| compound | space group | theory | result |
|---|---|---|---|
| SmRbP4O12 | #15 | r²SCAN | electron density of states mass 0.52 m_e; effective density of conduction states at 300 K 9.3e+18 per cm³; distance to the next conduction band 0.48 eV; hole mass 12 m_e; hole density of states mass 14 m_e; effective density of valence states at 300 K 1.3e+21 per cm³ |
| Rb2CeB2O6 | #166 | r²SCAN | volume 15 Å³/atom |